* Sr3LaTa3O12 (R3m): r2SCAN shifted to the HSE06 gap refractive index at long wavelengths 2.08, electronic permittivity 4.31, refractive index at 589 nm 2.12, birefringence at long wavelengths 0.054, birefringence at 589 nm 0.058, Abbe number 33
* RbAsS₃ (P2₁): r2SCAN+rVV10 shifted to the HSE06 gap refractive index at long wavelengths 2.30, electronic permittivity 5.28, refractive index at 589 nm 2.48, birefringence at long wavelengths 0.298, birefringence at 589 nm 0.425, onset of direct absorption at 1 per μm 2.76 eV